formula; space group; system; functional; remark; result
trigonal ordered Mg0.5Cd0.25Zn0.25Te; P3m1; In-on-Zn substitution (In(Zn)), 1-in-4 replacement; HSE; -; calculated gap between filled and empty levels 0.000 eV
monoclinic ordered In0.5Ga0.5As; Cm; -; GGA-PBE; -; calculated gap between filled and empty levels 0.032 eV
trigonal ordered MoS1.75Se0.25; P3m1; Br-on-S substitution (Br(S)) (site 5 of 7), 14.3% Br substitution; DFT-LDA; -; calculated gap between filled and empty levels 0.000 eV
trigonal ordered MoS0.5Se1.5; P-3m1; Sn-on-Mo substitution (Sn(Mo)) (next to 3 S and 3 Se), 1-in-12 replacement; HSEsol; doubtful: the moment doesn't fit the electron count, so bands are partly filled on this k-mesh; "calculated gap between filled and empty levels 0.000 eV; net spin moment of the cell 0.501 μB; largest spin moment on one atom 0.250 μB"
orthorhombic AgInS2; Fdd2; Hg-on-Ag substitution (Hg(Ag)), -1% (110) epitaxial strain, dopant fraction 1/8; DFT-LDA; -; calculated gap between filled and empty levels 0.000 eV
Sc3Al2N5; Immm; C substituting for N (next to 4 Al and 2 Sc), 20% C; GGA-PBEsol; -; calculated gap between filled and empty levels 0.000 eV
trigonal InSb; P3m1; Ge-on-In substitution (Ge(In)), 1-in-18 replacement; GGA-PBE; -; calculated gap between filled and empty levels 0.000 eV
tetragonal SnPbSeTe; P4/nmm; neutral interstitial Cu atom (Cu(i)), 32-site supercell; rev-vdW-DF2; -; calculated gap between filled and empty levels 0.000 eV